Relaxed structures from a DFT study of SiCl2N(CH3)2 adsorbed on Sc/Si-terminated ScSi(010) (axes c < a < b)

They can include metastable forms and reference structures, such as a clean host or a free molecule. Learned potentials proposed many of the starting structures, and made any amorphous part.

A slab (C2Cl2H6NSc32Si33), relaxed in rev-vdW-DF2 with the first 32 atoms held:
76
Lattice="10.8048 0 0 -0.896 10.7675 0 0 0 27.5" pbc="T T F"
Sc 0.619 0.673 6
Sc 6.022 0.673 6
Sc 3.096 3.365 6
Sc 8.499 3.365 6
Sc 0.171 6.057 6
Sc 5.574 6.057 6
Sc 2.648 8.749 6
Sc 8.051 8.749 6
Si 3.321 0.673 6.562
Si 8.723 0.673 6.562
Si 0.395 3.365 6.562
Si 5.798 3.365 6.562
Si 2.873 6.057 6.562
Si 8.275 6.057 6.562
Si -0.053 8.749 6.562
Si 5.35 8.749 6.562
Si 4.559 2.019 8.182
Si 9.961 2.019 8.182
Si 1.634 4.711 8.182
Si 7.036 4.711 8.182
Si 4.111 7.403 8.182
Si 9.514 7.403 8.182
Si 1.186 10.095 8.182
Si 6.588 10.095 8.182
Sc 1.858 2.019 8.744
Sc 7.26 2.019 8.744
Sc 4.335 4.711 8.744
Sc 9.738 4.711 8.744
Sc 1.41 7.403 8.744
Sc 6.812 7.403 8.744
Sc 3.887 10.095 8.744
Sc 9.289 10.095 8.744
Sc 4.536 2.023 10.944
Sc 9.953 2.003 10.935
Sc 1.643 4.708 10.919
Sc 7.024 4.71 10.94
Sc 4.136 7.403 10.947
Sc 9.517 7.405 10.929
Sc 1.18 10.117 10.946
Sc 6.593 10.079 10.942
Si 1.835 2.034 11.522
Si 7.246 2.01 11.475
Si 4.327 4.717 11.529
Si 9.727 4.696 11.481
Si 1.435 7.422 11.46
Si 6.829 7.386 11.525
Si 3.884 10.095 11.485
Si 9.289 10.087 11.524
Si 0.211 6.074 12.977
Si 8.467 3.335 13.099
Si 2.649 8.762 13.134
Si 0.605 0.695 13.183
Si 6.012 0.668 13.151
Si 3.066 3.373 13.175
Si 5.596 6.048 13.194
Si 8.059 8.722 13.174
Sc 3.313 0.67 13.585
Sc 8.705 0.666 13.582
Sc 5.79 3.349 13.58
Sc 5.348 8.753 13.575
Sc 0.322 3.443 13.666
Sc 8.367 6.008 13.684
Sc 2.827 6.08 13.707
Sc -0.035 8.706 13.651
Si 0.481 7.01 15.78
Cl 9.994 5.018 15.87
N 2.178 6.249 15.948
H 2.908 8.248 16.135
H 1.761 4.175 16.25
H 4.139 6.967 16.371
C 3.089 7.254 16.567
H 3.389 4.697 16.733
C 2.326 4.992 16.716
H 2.935 7.306 17.658
H 1.975 5.12 17.756
Cl 0.097 7.454 17.878

A slab (C2Cl2H6NSc32Si33), relaxed in rev-vdW-DF2 with the first 32 atoms held:
76
Lattice="10.8048 0 0 -0.896 10.7675 0 0 0 27.5" pbc="T T F"
Sc 0.619 0.673 6
Sc 6.022 0.673 6
Sc 3.096 3.365 6
Sc 8.499 3.365 6
Sc 0.171 6.057 6
Sc 5.574 6.057 6
Sc 2.648 8.749 6
Sc 8.051 8.749 6
Si 3.321 0.673 6.562
Si 8.723 0.673 6.562
Si 0.395 3.365 6.562
Si 5.798 3.365 6.562
Si 2.873 6.057 6.562
Si 8.275 6.057 6.562
Si -0.053 8.749 6.562
Si 5.35 8.749 6.562
Si 4.559 2.019 8.182
Si 9.961 2.019 8.182
Si 1.634 4.711 8.182
Si 7.036 4.711 8.182
Si 4.111 7.403 8.182
Si 9.514 7.403 8.182
Si 1.186 10.095 8.182
Si 6.588 10.095 8.182
Sc 1.858 2.019 8.744
Sc 7.26 2.019 8.744
Sc 4.335 4.711 8.744
Sc 9.738 4.711 8.744
Sc 1.41 7.403 8.744
Sc 6.812 7.403 8.744
Sc 3.887 10.095 8.744
Sc 9.289 10.095 8.744
Sc 4.548 2.026 10.928
Sc 9.953 2.006 10.941
Sc 1.632 4.713 10.921
Sc 7.033 4.717 10.947
Sc 9.527 7.391 10.925
Sc 1.189 10.096 10.947
Sc 4.128 7.41 10.951
Sc 6.593 10.083 10.951
Si 1.841 2.022 11.496
Si 7.267 2.048 11.482
Si 4.339 4.726 11.507
Si 9.73 4.698 11.513
Si 1.427 7.406 11.5
Si 6.811 7.387 11.509
Si 3.872 10.079 11.499
Si 9.296 10.087 11.478
Si 6.013 0.71 13.015
Si 8.103 8.698 13.028
Si 8.503 3.336 13.143
Si 3.078 3.376 13.122
Si 0.198 6.04 13.119
Si 0.583 0.656 13.164
Si 5.575 6.08 13.172
Si 2.665 8.73 13.174
Sc 3.306 0.684 13.605
Sc 0.392 3.357 13.59
Sc 2.872 6.055 13.589
Sc -0.057 8.716 13.617
Sc 8.667 0.56 13.718
Sc 5.766 3.326 13.732
Sc 8.309 6.049 13.777
Sc 5.45 8.861 13.784
Si 5.202 1.069 15.321
Cl 6.849 10.051 15.753
N 6.005 2.643 15.912
H 8.054 2.086 16.032
Cl 8.495 6.254 16.125
H 4.062 3.462 16.235
C 7.297 2.611 16.627
C 5.038 3.41 16.741
H 7.65 3.64 16.793
H 5.424 4.432 16.891
H 7.2 2.093 17.599
H 4.896 2.941 17.732

A slab (C2Cl2H6NSc32Si33), relaxed in rev-vdW-DF2 with the first 32 atoms held:
76
Lattice="10.8048 0 0 -0.896 10.7675 0 0 0 27.5" pbc="T T F"
Sc 0.619 0.673 6
Sc 6.022 0.673 6
Sc 3.096 3.365 6
Sc 8.499 3.365 6
Sc 0.171 6.057 6
Sc 5.574 6.057 6
Sc 2.648 8.749 6
Sc 8.051 8.749 6
Si 3.321 0.673 6.562
Si 8.723 0.673 6.562
Si 0.395 3.365 6.562
Si 5.798 3.365 6.562
Si 2.873 6.057 6.562
Si 8.275 6.057 6.562
Si -0.053 8.749 6.562
Si 5.35 8.749 6.562
Si 4.559 2.019 8.182
Si 9.961 2.019 8.182
Si 1.634 4.711 8.182
Si 7.036 4.711 8.182
Si 4.111 7.403 8.182
Si 9.514 7.403 8.182
Si 1.186 10.095 8.182
Si 6.588 10.095 8.182
Sc 1.858 2.019 8.744
Sc 7.26 2.019 8.744
Sc 4.335 4.711 8.744
Sc 9.738 4.711 8.744
Sc 1.41 7.403 8.744
Sc 6.812 7.403 8.744
Sc 3.887 10.095 8.744
Sc 9.289 10.095 8.744
Sc 4.553 2.029 10.935
Sc 9.944 2.01 10.948
Sc 1.633 4.717 10.928
Sc 7.04 4.707 10.94
Sc 9.537 7.392 10.918
Sc 1.187 10.089 10.937
Sc 4.127 7.418 10.958
Sc 6.588 10.092 10.95
Si 1.842 2.026 11.495
Si 7.258 2.027 11.504
Si 4.34 4.726 11.509
Si 9.737 4.694 11.5
Si 1.435 7.407 11.506
Si 6.82 7.395 11.486
Si 3.886 10.1 11.509
Si 9.294 10.093 11.479
Si 8.113 8.696 13.049
Si 5.979 0.724 13.09
Si 3.08 3.385 13.137
Si 0.573 0.665 13.15
Si 8.495 3.335 13.169
Si 0.187 6.048 13.154
Si 5.588 6.093 13.169
Si 2.682 8.751 13.191
Sc 3.279 0.681 13.579
Sc 0.388 3.358 13.588
Sc 8.297 6.046 13.574
Sc 2.883 6.065 13.589
Sc -0.034 8.743 13.573
Sc 8.646 0.569 13.722
Sc 5.785 3.384 13.663
Sc 5.457 8.845 13.728
Cl 6.718 10.058 15.735
Si 4.563 1.087 15.868
Cl 5.598 3.032 16.252
H 2.779 9.5 16.657
N 4.923 0.292 17.351
H 4.281 8.958 17.461
C 3.475 9.714 17.484
H 6.264 1.622 18.292
C 5.856 0.614 18.417
H 2.929 9.614 18.438
H 5.8 10.664 18.422
H 5.345 0.558 19.394

A slab (C2Cl2H6NSc32Si33), relaxed in rev-vdW-DF2 with the first 32 atoms held:
76
Lattice="10.8048 0 0 -0.896 10.7675 0 0 0 27.5" pbc="T T F"
Sc 0.619 0.673 6
Sc 6.022 0.673 6
Sc 3.096 3.365 6
Sc 8.499 3.365 6
Sc 0.171 6.057 6
Sc 5.574 6.057 6
Sc 2.648 8.749 6
Sc 8.051 8.749 6
Si 3.321 0.673 6.562
Si 8.723 0.673 6.562
Si 0.395 3.365 6.562
Si 5.798 3.365 6.562
Si 2.873 6.057 6.562
Si 8.275 6.057 6.562
Si -0.053 8.749 6.562
Si 5.35 8.749 6.562
Si 4.559 2.019 8.182
Si 9.961 2.019 8.182
Si 1.634 4.711 8.182
Si 7.036 4.711 8.182
Si 4.111 7.403 8.182
Si 9.514 7.403 8.182
Si 1.186 10.095 8.182
Si 6.588 10.095 8.182
Sc 1.858 2.019 8.744
Sc 7.26 2.019 8.744
Sc 4.335 4.711 8.744
Sc 9.738 4.711 8.744
Sc 1.41 7.403 8.744
Sc 6.812 7.403 8.744
Sc 3.887 10.095 8.744
Sc 9.289 10.095 8.744
Sc 4.56 2.011 10.932
Sc 1.616 4.704 10.943
Sc 7.035 4.719 10.948
Sc 4.113 7.41 10.923
Sc 9.52 7.4 10.938
Sc 1.209 10.082 10.913
Sc 9.957 2.017 10.958
Sc 6.604 10.111 10.959
Si 1.86 2.014 11.469
Si 7.258 2.023 11.524
Si 4.321 4.72 11.49
Si 9.736 4.721 11.51
Si 1.413 7.387 11.495
Si 6.818 7.416 11.508
Si 3.912 10.097 11.502
Si 9.296 10.086 11.482
Si 0.682 0.616 13.035
Si 3.038 3.356 13.137
Si 8.458 3.423 13.125
Si 5.558 6.076 13.138
Si 2.667 8.738 13.147
Si 6.052 0.661 13.184
Si 0.177 6.034 13.164
Si 8.067 8.789 13.174
Sc 3.333 0.663 13.571
Sc 5.72 3.354 13.563
Sc 2.869 6.05 13.582
Sc -0.025 8.743 13.567
Sc 5.359 8.752 13.588
Sc 0.333 3.255 13.71
Sc 8.274 6.095 13.69
Sc 8.838 0.766 13.751
Si 7.188 3.935 15.622
Cl 10.195 1.965 15.716
N 8.013 5.551 15.938
H 10.001 4.83 16.176
H 6.101 6.453 16.179
H 9.761 6.543 16.625
H 7.488 7.495 16.625
C 9.31 5.537 16.653
C 7.091 6.466 16.659
Cl 7.473 2.953 17.49
H 9.175 5.235 17.706
H 6.984 6.163 17.717

A slab (C2Cl2H6NSc32Si33), relaxed in rev-vdW-DF2 with the first 32 atoms held:
76
Lattice="10.8048 0 0 -0.896 10.7675 0 0 0 27.5" pbc="T T F"
Sc 0.619 0.673 6
Sc 6.022 0.673 6
Sc 3.096 3.365 6
Sc 8.499 3.365 6
Sc 0.171 6.057 6
Sc 5.574 6.057 6
Sc 2.648 8.749 6
Sc 8.051 8.749 6
Si 3.32 0.673 6.562
Si 8.723 0.673 6.562
Si 0.395 3.365 6.562
Si 5.798 3.365 6.562
Si 2.872 6.057 6.562
Si 8.275 6.057 6.562
Si -0.053 8.749 6.562
Si 5.35 8.749 6.562
Si 4.559 2.019 8.182
Si 9.962 2.019 8.182
Si 1.634 4.711 8.182
Si 7.036 4.711 8.182
Si 4.111 7.403 8.182
Si 9.514 7.403 8.182
Si 1.186 10.095 8.182
Si 6.588 10.095 8.182
Sc 1.858 2.019 8.744
Sc 7.26 2.019 8.744
Sc 4.335 4.711 8.744
Sc 9.738 4.711 8.744
Sc 1.41 7.403 8.744
Sc 6.812 7.403 8.744
Sc 3.887 10.095 8.744
Sc 9.29 10.095 8.744
Sc 4.552 2.017 10.949
Sc 9.962 2.016 10.938
Sc 1.639 4.707 10.942
Sc 7.03 4.718 10.924
Sc 4.117 7.401 10.936
Sc 9.515 7.413 10.943
Sc 1.192 10.093 10.935
Sc 6.596 10.09 10.955
Si 1.856 2.021 11.504
Si 7.244 2.008 11.475
Si 4.335 4.708 11.515
Si 9.747 4.732 11.463
Si 1.41 7.395 11.492
Si 6.822 7.402 11.525
Si 3.897 10.096 11.501
Si 9.286 10.092 11.511
Si 8.478 3.408 12.978
Si 0.648 0.645 13.11
Si 0.174 6.036 13.149
Si 6.041 0.663 13.166
Si 3.071 3.359 13.176
Si 5.57 6.056 13.153
Si 2.657 8.742 13.155
Si 8.059 8.76 13.192
Sc 3.33 0.665 13.59
Sc 5.829 3.344 13.634
Sc 2.865 6.056 13.583
Sc -0.035 8.735 13.58
Sc 5.349 8.752 13.589
Sc 8.758 0.766 13.679
Sc 0.311 3.308 13.659
Sc 8.285 6.013 13.718
Si 7.556 3.617 15.73
Cl 9.692 2.296 15.778
N 8.272 5.316 15.967
H 10.361 4.946 16.175
H 6.257 5.968 16.245
H 7.502 7.222 16.521
C 9.553 5.476 16.691
C 7.256 6.154 16.665
H 9.822 6.545 16.726
H 9.471 5.098 17.726
H 7.238 5.934 17.745
Cl 7.224 3.053 17.798
